First-principles data

gas-phase dissociation SnH2(OMe) → SnH(OMe) + H by r2SCAN-D4//ωB97X-D3(BJ) (remark: not checked against measurements) → dissociation energy at 0 K 1.59 eV
gas-phase dissociation RuMeF → RuF + CH3 by ωB97M-V//ωB97X-D3(BJ) (remark: not checked against measurements) → dissociation energy at 0 K 2.34 eV